DFT results

outward diffusion of P at the Pd(111) surface, 1.7 P atoms/nm², from its most stable site up to 2.15 Å deep to that on the surface by RPBE on rescaled rev-vdW-DF2 geometries (remark: not checked against measurements) -> overall energy barrier without zero-point correction 1.23 eV
upward diffusion of subsurface oxygen at the Ni/Si-terminated (010) facet of NiSi, b < a < c, O coverage 1.7 nm⁻², from the lowest-energy site at 2.15–4.3 Å depth to that at ≤ 2.15 Å by RPBE on rescaled rev-vdW-DF2 geometries (remark: not checked against measurements; metastable, as a structure with a displaced host atom lies lower; the saddle leads to a state with a displaced host atom) -> overall energy barrier without zero-point correction 0.10 eV
cubic bixbyite In2O3(111) with a hydroxylated surface of 3.4 bridging OH/nm², etch step *In + *OH + HCl(g) + H2O(g) → *In-Cl + H2O(g) + H2O(g) (HCl turning OH into H2O, with H2O as the proton's relay), supercell cross-section 1.78 nm² by HSE06-D3(BJ)//r²SCAN+rVV10 (remark: not checked against measurements; a higher saddle may lie on the way; includes a rearrangement after desorption; no saddle was found; the barrier from the intact adsorbed state is unknown) -> overall activation energy (maximum energy rise from any state to any later state, desorption included) 1.49 eV
non-crystalline SiO2 with 4.1 F atoms per square nanometre, etch step (*O)SiF3 + CF3(g) → *OCF3 + SiF3(g) (CF3• breaking the last Si-O back bond, from the O side; once the site has reacted with 1 HF), initial Si site coordination: 3 F at 1.56/1.56/1.57 Å + 1 O at 1.60 Å, A_cell = 1.45 nm² by ωB97M-V//r²SCAN+rVV10 (remark: r2SCAN+rVV10 missed its lab check on barriers; includes a rearrangement after desorption; one patch of a glass that a learned potential made; one site of one small amorphous model; semilocal DFT tends to lower or remove radicals' barriers; the surface is metastable, as it has a lower form) -> overall energy barrier, desorption included (largest energy rise from any state to any later state) 2.65 eV
hydroxylated α-Al2O3(0001), with 15.3 bridging OH per nm², reaction O-H* + Sn(tBu)(NMe2)3 → O-Sn(tBu)(NMe2)2* + HNMe2 (first ligand exchange), slab area 1.37 nm² per cell by HSE06-D3(BJ)//r²SCAN+rVV10 (remark: r2SCAN+rVV10 missed its lab check on barriers; a lower path may exist; includes a rearrangement after desorption) -> overall activation energy (maximum energy increase from any state to any later state, including desorption) 0.98 eV
outward diffusion of C at the Al-terminated γ-TiAl(110) surface, indices of the four-atom cell, 1.5 C atoms/nm², from its most stable site up to 2.15 Å deep to that on the surface by BEEF-vdW on rescaled rev-vdW-DF2 geometries (remark: not checked against measurements) -> overall energy barrier without zero-point correction 2.20 eV
inward migration of N at the NbSi2(10-12) surface with Si termination, 1.0 N atoms per nm², from the lowest-energy adsorption site to the lowest-energy subsurface site at depth ≤ 2.15 Å by r²SCAN+rVV10 on rescaled rev-vdW-DF2 geometries (remark: not checked against measurements) -> overall energy barrier without zero-point correction 2.00 eV
α-AlF3 (11-20) surface, ligand transfer F* + TiCl4 → Cl* + TiFCl3, which hands Cl to a top Al atom (originally bonded to 5 F), 1.39 nm^2 surface supercell by RPBE//r²SCAN+rVV10 (remark: r2SCAN+rVV10 missed its lab check on barriers; a higher saddle may lie on the way; a lower path may exist; a more strongly bound state lies off this path) -> overall energy barrier, desorption included (largest energy rise from any state to any later state) 0.75 eV
inward O diffusion at Ru(0001), weakest-bound atom of a 10.5 atoms/nm² O adlayer (6 per supercell), from its preferred adsorption site to its preferred subsurface site in the top 2.15 Å, others still adsorbed by r²SCAN+rVV10 on rescaled rev-vdW-DF2 geometries (remark: not checked against measurements) -> overall energy barrier without zero-point correction 3.89 eV
inward diffusion of C at the Mo(100) surface, 1.3 C atoms/nm², from its most stable site on the surface to that up to 2.15 Å deep by RPBE on rescaled rev-vdW-DF2 geometries (remark: the same calculation in rev-vdW-DF2 missed its lab check) -> overall energy barrier without zero-point correction 3.88 eV
HfF4(100), ligand transfer F* + CH3COOH → CH3COO* + HF, which hands CH3COO to a top Hf atom (originally bonded to 6 F), 1.52 nm² cell by ωB97M-V//r²SCAN+rVV10 (remark: r2SCAN+rVV10 missed its lab check on barriers; the product has a lower form) -> overall energy barrier, desorption included (largest energy rise from any state to any later state) 1.61 eV
hydroxylated m-HfO2(-111) (2.3 terminal OH nm⁻², 2.3 bridging OH nm⁻²), reaction O-H* + Cu(acac)2 → O-Cu(acac)* + Hacac (first ligand exchange), periodic surface cell, 1.31 nm² by ωB97M-V//r²SCAN+rVV10 (remark: r2SCAN+rVV10 missed its lab check on barriers; a higher saddle may lie on the way; a lower path may exist) -> overall activation energy, largest rise from any state to a later one, with desorption included 2.10 eV
out-diffusion of N at the tetragonal WSi2(112) surface with Si termination, least tightly bound of 8 adsorbed N per cell (9.7 per nm²), returning to its most stable surface site from its most stable site up to 2.15 Å below, with the others kept on the surface by rev-vdW-DF2 (remark: not checked against measurements; the layer reconstructs the surface, and other reconstructions may be lower; the highest saddle may be that of a move along the surface) -> overall energy barrier without zero-point correction 1.15 eV, barrier zero-point correction ΔZPE -0.05 eV, rate prefactor ν at 300 °C 1.2e+13 s⁻¹
outward migration of B at the Si-terminated (011) surface of MnP-type RhSi, b < a < c, B coverage 1.3 nm⁻², from the lowest-energy site at 2.15–4.3 Å depth to that at ≤ 2.15 Å by r²SCAN+rVV10 on rescaled rev-vdW-DF2 geometries (remark: not checked against measurements) -> overall energy barrier without zero-point correction 1.16 eV
inward migration of S at the ScSi(010) surface with Sc termination, cell axes ordered c < a < b, 1.7 S/nm², inward from its most stable site on the surface to its most stable site up to 2.15 Å deep by RPBE on rescaled rev-vdW-DF2 geometries (remark: not checked against measurements; run without spin, though it may be magnetic; a whole plane shifted sideways, so it may depend on the slab's size; a lower route may have been missed; the saddle leads to a state with a displaced host atom) -> overall energy barrier without zero-point correction 3.88 eV
inward diffusion of F at the Al-terminated Al3Ti(110) surface, the most weakly bound atom of an adsorbed layer of 5.7 F atoms/nm² (4 per cell), with the others left on the surface, from its most stable site on the surface to that up to 2.15 Å deep by rev-vdW-DF2 (remark: not checked against measurements; a lower route may have been missed) -> overall energy barrier without zero-point correction 2.87 eV, barrier zero-point correction ΔZPE -0.01 eV, rate prefactor ν at 300 °C 5.9e+12 s⁻¹
H in-diffusion at Co/Si-terminated CoSi2(110), weakest-bound atom of a 9.9 atoms/nm² H adlayer (8 per supercell), from its preferred adsorption site to its preferred subsurface site in the top 2.15 Å, others still adsorbed by r²SCAN+rVV10 on rescaled rev-vdW-DF2 geometries (remark: not checked against measurements; metastable, as a structure with another adatom moved lies lower; the saddle leads to a state with another adatom moved) -> overall energy barrier without zero-point correction 1.44 eV
Ge(111) capped by a monolayer of H, one on each topmost Ge, etch step (*Ge)GeH3 + H(g) → *Ge• + GeH4(g) (H• breaking the last Ge-Ge back bond), 1.25 nm^2 surface supercell by rev-vdW-DF2//r²SCAN+rVV10 (remark: r2SCAN+rVV10 missed its lab check on barriers; no saddle was found; semilocal DFT tends to lower or remove radicals' barriers) -> overall energy barrier, desorption included (largest energy rise from any state to any later state) 0.17 eV
bare (110) surface of GaAs, etch step (*As)2(*AsH)GaF → the surface without it + GaF(g) (GaF leaving; once the site has reacted with 1 HF), supercell cross-section 1.35 nm² by rev-vdW-DF2//r²SCAN+rVV10 (remark: not checked against measurements; a spin crossing wasn't calculated; it's only for a move to another site; the saddle may be that of another motion) -> overall activation energy (maximum energy rise from any state to any later state, desorption included) 2.26 eV
F in-diffusion at Si/Ti-terminated Ti5Si3(0001), 2.1 F atoms per nm², from the lowest-energy adsorption site to the lowest-energy subsurface site at depth ≤ 2.15 Å by rev-vdW-DF2 (remark: not checked against measurements; not fully relaxed) -> overall energy barrier without zero-point correction 1.93 eV, barrier zero-point correction ΔZPE 0 eV, rate prefactor ν at 300 °C 4e+12 s⁻¹
inward migration of N at the Al3Ta(110) surface with Al termination, 1.4 × 10¹⁴ N atoms/cm², migration from the most favorable site no deeper than 2.15 Å to the most favorable one 2.15–5 Å deep by RPBE on rescaled rev-vdW-DF2 geometries (remark: not checked against measurements) -> overall energy barrier without zero-point correction 1.22 eV
β-ZrF4 (100) surface, ligand transfer F* + Ga(CH3)3 → CH3* + GaF(CH3)2, which hands CH3 to a top Zr atom (originally bonded to 6 F), 1.54 nm^2 surface supercell by rev-vdW-DF2//r²SCAN+rVV10 (remark: r2SCAN+rVV10 missed its lab check on barriers; a higher saddle may lie on the way; a lower path may exist; a more strongly bound state lies off this path) -> overall energy barrier, desorption included (largest energy rise from any state to any later state) 1.69 eV
(0001)-oriented AlN whose top aluminum layer is 75% OH-capped and 25% H2O-capped, etch step *Al + *OH + HBr(g) → *Al-Br + H2O(g) (HBr turning OH into H2O), supercell cross-section 1.00 nm² by rev-vdW-DF2//r²SCAN+rVV10 (remark: not checked against measurements; a higher saddle may lie on the way; includes a rearrangement after desorption; other bonds change too; the polar slab has an unscreened field; the saddle covers only a later part of the step; the saddle may be that of another motion; the surface is metastable, as it has a lower form) -> overall activation energy (maximum energy rise from any state to any later state, desorption included) 0.52 eV
inward diffusion of Si at the Pt(111) surface, 2.1 Si atoms/nm², from its most stable site on the surface to that up to 2.15 Å deep by r²SCAN+rVV10 on rescaled rev-vdW-DF2 geometries (remark: not checked against measurements; a lower route may have been missed; the saddle leads to a state with a displaced host atom) -> overall energy barrier without zero-point correction 0.79 eV